DFT results

crystal, space group, method, net magnetization [μ_B/atom]
MoOsB4, P-6m2, DFT-r2SCAN, 0.00
ReO₂, "C2/c, No. 15", DFT-r2SCAN, 0.00